Relaxed structures from a DFT study of these cases:
- Sb in place of one Ru atom in the top plane of the Ru(10-11) surface
- Sb in place of one Ru atom 0.3 Å below the Ru(10-11) surface
- Sb in place of one Ru atom 2.3 Å below the Ru(10-11) surface
- Sb in place of one Ru atom 4.4 Å below the Ru(10-11) surface

They can include metastable forms, forms that only their symmetry keeps from distorting, and reference structures, such as a clean host or a free molecule. Many lattices were held, and may come from another functional. Learned potentials proposed many of the starting structures, and made any amorphous part.

A slab (59 Ru and 1 Sb atoms), relaxed in rev-vdW-DF2 with the first 20 atoms held:
60
Lattice="8.3445 0 0 -2.6488 7.9129 0 0 0 24.1" pbc="T T F"
Ru 7.756 1.501 5.5
Ru 5.557 3.083 5.5
Ru 3.358 4.666 5.5
Ru 1.16 6.248 5.5
Ru -1.039 7.831 5.5
Ru 4.023 0.952 5.843
Ru 1.825 2.535 5.843
Ru -0.374 4.117 5.843
Ru 5.772 5.7 5.843
Ru 3.573 7.283 5.843
Ru 5.997 1.376 7.556
Ru 3.798 2.958 7.556
Ru 1.6 4.541 7.556
Ru -0.599 6.123 7.556
Ru 5.547 7.706 7.556
Ru 2.264 0.827 7.899
Ru 0.066 2.41 7.899
Ru 6.212 3.992 7.899
Ru 4.013 5.575 7.899
Ru 1.814 7.158 7.899
Ru 4.24 1.252 9.621
Ru 2.039 2.833 9.62
Ru -0.159 4.418 9.62
Ru 5.988 5.995 9.616
Ru 3.784 7.581 9.616
Ru 0.506 0.703 9.967
Ru 6.652 2.286 9.961
Ru 4.451 3.867 9.956
Ru 2.254 5.448 9.956
Ru 0.056 7.033 9.961
Ru 2.478 1.118 11.663
Ru 0.274 2.704 11.663
Ru 6.429 4.294 11.665
Ru 4.226 5.871 11.666
Ru 2.032 7.459 11.665
Ru 7.093 0.575 12.01
Ru 4.885 2.164 12.025
Ru 2.694 3.742 12.026
Ru 0.502 5.319 12.025
Ru -1.706 6.909 12.01
Ru 0.707 0.982 13.737
Ru 6.86 2.571 13.755
Ru 4.669 4.165 13.758
Ru 2.468 5.749 13.758
Ru 0.262 7.322 13.755
Ru 5.322 0.452 14.089
Ru 3.145 2.021 14.051
Ru 0.919 3.623 14.051
Ru -1.26 5.189 14.088
Ru 4.881 6.781 14.074
Ru 7.298 0.896 15.738
Ru -1.467 7.205 15.737
Ru 5.124 2.485 15.751
Ru 2.97 4.125 15.771
Ru 0.73 5.647 15.75
Ru 5.343 5.07 16.022
Ru 3.112 6.675 16.022
Ru 3.614 0.303 16.055
Ru -0.86 3.523 16.055
Sb 1.438 1.996 16.481

A slab (59 Ru and 1 Sb atoms), relaxed in rev-vdW-DF2 with the first 20 atoms held:
60
Lattice="8.3445 0 0 -2.6488 7.9129 0 0 0 24.1" pbc="T T F"
Ru 7.756 1.501 5.5
Ru 5.557 3.083 5.5
Ru 3.358 4.666 5.5
Ru 1.16 6.248 5.5
Ru -1.039 7.831 5.5
Ru 4.023 0.952 5.843
Ru 1.825 2.535 5.843
Ru -0.374 4.117 5.843
Ru 5.772 5.7 5.843
Ru 3.573 7.283 5.843
Ru 5.997 1.376 7.556
Ru 3.798 2.958 7.556
Ru 1.6 4.541 7.556
Ru -0.599 6.123 7.556
Ru 5.547 7.706 7.556
Ru 2.264 0.827 7.899
Ru 0.066 2.41 7.899
Ru 6.212 3.992 7.899
Ru 4.013 5.575 7.899
Ru 1.814 7.158 7.899
Ru 4.238 1.25 9.62
Ru 2.041 2.836 9.624
Ru -0.16 4.416 9.619
Ru 5.988 5.995 9.612
Ru 3.784 7.582 9.612
Ru 0.511 0.71 9.964
Ru 6.652 2.287 9.961
Ru 4.451 3.862 9.955
Ru 2.249 5.447 9.955
Ru 0.057 7.034 9.96
Ru 2.481 1.127 11.667
Ru 0.281 2.711 11.667
Ru 6.41 4.283 11.683
Ru 4.228 5.874 11.661
Ru 2.027 7.438 11.683
Ru 7.095 0.581 12.007
Ru 4.89 2.154 12.018
Ru 2.696 3.745 12.017
Ru 0.491 5.321 12.018
Ru -1.701 6.912 12.007
Ru 0.716 0.995 13.739
Ru 4.662 4.177 13.725
Ru 2.481 5.746 13.725
Ru 6.855 2.571 13.755
Ru 0.262 7.317 13.755
Ru 5.322 0.446 14.082
Ru 3.109 2.019 14.072
Ru 0.927 3.589 14.071
Ru -1.266 5.188 14.082
Ru 4.88 6.78 14.058
Ru 7.289 0.896 15.75
Ru -1.464 7.196 15.749
Ru 5.156 2.475 15.76
Ru 0.711 5.675 15.76
Ru 3.571 0.316 16.031
Ru 1.306 1.815 16.049
Ru -0.834 3.486 16.031
Ru 5.319 5.134 16.047
Ru 3.181 6.673 16.047
Sb 2.848 3.956 16.354

A slab (59 Ru and 1 Sb atoms), relaxed in rev-vdW-DF2 with the first 20 atoms held:
60
Lattice="8.3445 0 0 -2.6488 7.9129 0 0 0 24.1" pbc="T T F"
Ru 7.756 1.501 5.5
Ru 5.557 3.083 5.5
Ru 3.358 4.666 5.5
Ru 1.16 6.248 5.5
Ru -1.039 7.831 5.5
Ru 4.023 0.952 5.843
Ru 1.825 2.535 5.843
Ru -0.374 4.117 5.843
Ru 5.772 5.7 5.843
Ru 3.573 7.283 5.843
Ru 5.997 1.376 7.556
Ru 3.798 2.958 7.556
Ru 1.6 4.541 7.556
Ru -0.599 6.123 7.556
Ru 5.547 7.706 7.556
Ru 2.264 0.827 7.899
Ru 0.066 2.41 7.899
Ru 6.212 3.992 7.899
Ru 4.013 5.575 7.899
Ru 1.814 7.158 7.899
Ru 4.232 1.248 9.631
Ru 2.047 2.844 9.628
Ru -0.16 4.409 9.631
Ru 5.98 5.993 9.604
Ru 3.785 7.573 9.603
Ru 0.505 0.701 9.964
Ru 6.652 2.28 9.956
Ru 4.456 3.869 9.969
Ru 2.255 5.454 9.969
Ru 0.051 7.032 9.956
Ru 2.508 1.132 11.637
Ru 0.279 2.737 11.637
Ru 6.43 4.276 11.683
Ru 4.233 5.88 11.683
Ru 2.015 7.455 11.683
Ru 7.052 0.569 11.981
Ru 4.896 2.17 12.027
Ru 2.701 3.751 12.036
Ru 0.504 5.332 12.027
Ru -1.698 6.867 11.982
Sb 0.711 0.986 13.777
Ru 6.826 2.62 13.791
Ru 4.686 4.165 13.772
Ru 2.463 5.765 13.771
Ru 0.319 7.304 13.791
Ru 5.359 0.457 14.109
Ru 3.179 2.067 14.119
Ru 0.952 3.671 14.12
Ru -1.267 5.226 14.109
Ru 4.838 6.721 14.12
Ru 7.294 0.94 15.839
Ru 5.141 2.486 15.795
Ru 2.91 4.041 15.788
Ru 0.726 5.665 15.795
Ru -1.423 7.214 15.839
Ru 3.606 0.326 16.062
Ru -0.835 3.523 16.062
Ru 5.326 5.086 16.066
Ru 3.132 6.664 16.066
Ru 1.418 1.969 16.174

A slab (59 Ru and 1 Sb atoms), relaxed in rev-vdW-DF2 with the first 20 atoms held:
60
Lattice="8.3445 0 0 -2.6488 7.9129 0 0 0 24.1" pbc="T T F"
Ru 7.756 1.501 5.5
Ru 5.557 3.083 5.5
Ru 3.358 4.666 5.5
Ru 1.16 6.248 5.5
Ru -1.039 7.831 5.5
Ru 4.023 0.952 5.843
Ru 1.825 2.535 5.843
Ru -0.374 4.117 5.843
Ru 5.772 5.7 5.843
Ru 3.573 7.283 5.843
Ru 5.997 1.376 7.556
Ru 3.798 2.958 7.556
Ru 1.6 4.541 7.556
Ru -0.599 6.123 7.556
Ru 5.547 7.706 7.556
Ru 2.264 0.827 7.899
Ru 0.066 2.41 7.899
Ru 6.212 3.992 7.899
Ru 4.013 5.575 7.899
Ru 1.814 7.158 7.899
Ru 4.225 1.253 9.631
Ru 2.071 2.846 9.576
Ru -0.157 4.449 9.576
Ru 5.993 5.986 9.63
Ru 3.792 7.588 9.638
Ru 0.506 0.656 9.938
Ru 6.607 2.271 9.938
Ru 4.456 3.881 9.973
Ru 2.261 5.461 9.974
Ru 0.067 7.039 9.973
Ru 2.529 1.094 11.703
Sb 0.29 2.723 11.698
Ru 6.38 4.33 11.704
Ru 4.241 5.873 11.683
Ru 2.024 7.47 11.683
Ru 7.064 0.542 12.038
Ru 4.905 2.168 12.044
Ru -1.702 6.923 12.044
Ru 2.754 3.776 12.056
Ru 0.507 5.394 12.056
Ru 0.73 0.971 13.847
Ru 6.834 2.584 13.847
Ru 4.687 4.168 13.81
Ru 2.466 5.747 13.79
Ru 0.265 7.35 13.809
Ru 5.321 0.444 14.111
Ru 3.128 2.037 14.124
Ru -1.26 5.195 14.125
Ru 4.877 6.771 14.11
Ru 0.959 3.652 14.195
Ru 7.318 0.891 15.783
Ru 5.131 2.487 15.782
Ru 2.945 4.079 15.812
Ru 0.733 5.67 15.813
Ru -1.471 7.239 15.78
Ru 3.577 0.339 16.08
Ru 1.385 1.917 16.099
Ru -0.822 3.504 16.099
Ru 5.332 5.083 16.081
Ru 3.122 6.658 16.073
